First-principles data

a single Si adatom on Cu(110)
functional: transition-state theory on PBEsol with r2SCAN+rVV10's prefactor
remark: the same calculation in r2SCAN+rVV10 missed its lab check on barriers; the prefactor is assumed, and may be tenfold off
atomic exchange rate per path, adatom with surface atom, at 25 °C: 1.6e+07 s⁻¹
atomic exchange rate per path, adatom with surface atom, at 100 °C: 2e+08 s⁻¹
atomic exchange rate per path, adatom with surface atom, at 250 °C: 3.5e+09 s⁻¹
atomic exchange rate per path, adatom with surface atom, at 400 °C: 1.7e+10 s⁻¹

tetragonal (P42/nmc) HfO2 with Sr on 3.12% of the cation sites and Nb on 6.25% of the cation sites, stress-free, one quasi-random Hf29Nb2SrO64 cell
functional: HSE06 on r2SCAN+rVV10 geometries
remark: not checked against measurements; the tetragonal cell is distorted, and is tetragonal only on average
theoretical energy gap (counting any defect levels): 4.8 eV

amorphous SiO₂ slab bearing 4.1 OH per square nanometer of surface, band of the torsion of OH bonded to Si (one mode per cell) at the reacting site after the step O-H* + HfCl4 → O-HfCl3* + HCl, 1.5 nm² cell
functional: r2SCAN+rVV10
remark: not checked against measurements; one small patch, and a learned potential made the glass; the product may have lower forms; less sure, as it couples to atoms that were held
integrated IR absorption intensity per cell, polarised along the surface normal: 0.0 km/mol

reaction Ti(N(CH3)2)3(Cp)* + H* → Ti(N(CH3)2)3* + CpH* on Si-terminated C49-TiSi2(021) (axes a < c < b)
functional: harmonic transition-state theory on RPBE//rev-vdW-DF2
remark: the path may rise further; only an estimate, as no saddle converged
log10 of the forward rate constant in s⁻¹ at 200 °C, per site at unit coverages: -6.0
log10 of the forward rate constant in s⁻¹ at 300 °C, per site at unit coverages: -2.4
log10 of the forward rate constant in s⁻¹ at 400 °C, per site at unit coverages: 0.1
log10 kb (s⁻¹ per site, unit coverages) at 300 °C: -1.7